Computed values

With rev-vdW-DF2, we obtain for the band of the bend of OH bonded to Si (mixed with the Si-O stretch of OH bonded to Si; the 2nd highest in wavenumber of 3 such; one mode per cell) at the reacting site after the step O-H* + SiMe2(NMe2)2 → O-SiMe(NMe2)2* + CH4 on OH-terminated amorphous SiO2 (4.1 OH nm⁻²) (cell area 1.5 nm²) (remark: not checked against measurements; one small patch, and a learned potential made the glass; the product may have lower forms) an absolute IR intensity A per cell (E-field perpendicular to the surface) of 8.4 km/mol.
With r²SCAN, we obtain for an O atom (neighbours Zn at 1.90 Å (which has 4 O), Zn at 1.92 Å (4 O), Zn at 1.93 Å (4 O), In at 2.58 Å (6 O); 2.68 Å from the defect) at interstitial H (charge -1; as H on metal; nearest metals Zn at 1.7 Å, In at 2.0 Å, Zn at 2.8 Å, In at 3.3 Å and Zn at 3.4 Å) in amorphous 1:1:4 indium-gallium-zinc oxide (remark: not checked against measurements; a learned potential made the glass; usually not the lowest form at this charge; without the cell's charged background, about 0.2 eV higher per unit of positive charge; with the core hole its sign may differ) an initial-state O 1s binding energy relative to the average for oxygen in the defect-free film of -0.23 eV and a change in the atom's initial-state O 1s binding energy on introducing the defect of -0.40 eV.
Calculations on Ge-O bond cleavage in Ge(OH)3-OGe(OH)3 by (COOH)2(aq), with Ge(OH)3-OGe(OH)3 as a model cluster for GeO2 (associative attack at 1 molar etchant, with 3 more water molecules included explicitly) with ωB97M-V/SMD//B3LYP-D4 (remark: this method missed its lab check; the change with temperature is unreliable) yield a Gibbs free energy barrier at 80 °C (largest rise from the reactants or any preceding minimum) of 67.8 kJ mol⁻¹ and a log10 of the Eyring rate constant per bond (s⁻¹) at 80 °C and 1 M etchant of 2.8.
Calculations on a shorted capacitor of wurtzite Al0.86Sc0.14N (0001) between N-ended TaN(111) electrodes (8 cation planes thick, ordered alloy with zigzag chains of the rarer cation, rock-salt TaN strained to fit the film, abrupt single-domain model) with RPBE on r2SCAN+rVV10 geometries (remark: the same calculation in r2SCAN+rVV10 missed its lab check; an electrode reconstructed; includes any change in the interface's bonding) yield a switching-induced shift of the electron injection barrier (P away from minus toward the electrode) of 0.08 eV.
With ωB97M-V/SMD//B3LYP-D4, we obtain for transition state 3 of H3O⁺-promoted hydrolytic cleavage of the Si-N bond in the silicon nitride model cluster Si(NH2)2(OH)-NHSiH3, aqueous (4 further explicit waters, etchant at 1 mol/L, associative path; at this point: 2 H transfers) a Wiberg bond order between the central Si and the leaving N of 0.76, a partial charge on the central Si from IAO population analysis of 1.77 e and an IAO charge on the leaving N of -1.18 e.
Calculations on the decomposition step of surface-bound cyclic C(CC)CCHCHCH to cyclic C(CC)CCCHCH plus adsorbed H on Al/Ru-terminated RuAl(110) with rev-vdW-DF2 (remark: not checked against measurements) yield a ΔE of reaction with adsorbates at infinite separation of 0.09 eV.
With r2SCAN-D4/SMD//B3LYP-D4, we obtain for the aqueous Ge–O cleavage reaction between F⁻ and Ge(OH)3-OSiH3 (a molecular model of the oxide of SiGe) (associative attack at 1 molar etchant, with 2 more water molecules included explicitly) (remark: this method missed its lab check) a Gibbs free energy barrier at 25 °C (largest rise from the reactants or any preceding minimum) of 47.4 kJ mol⁻¹ and a log10 of the Eyring rate constant per bond (s⁻¹) at 25 °C and 1 M etchant of 4.5.
Calculations on [Ba(OH)(H2O)7]⁺ in aqueous solution (trigonal dodecahedral, S = 0) with B3LYP-D4/C-PCM with no outer waters yield a bond distance d(O–H) for the H with the most positive atomic charge of 0.969 Å, a ZPE of 447.9 kJ mol⁻¹ and a co-ordination number of the barium centre of 8.